Simulation summary

LiMgBN2 [I-4m2] was studied in HSE06, where its calculated band gap equals 3.82 eV. MgCdSe2 [Pna21, no. 33] was studied in r2SCAN+rVV10, where its calculated band gap equals 2.17 eV.